Simulation summary

covellite CuS [P63/mmc], As substituting for S (4-fold site), 5.56% As
functional: PBEsol+D3(BJ)
D(E) averaged from about 0.4 eV below to about 0.4 eV above E_F: 0.325 states/eV per atom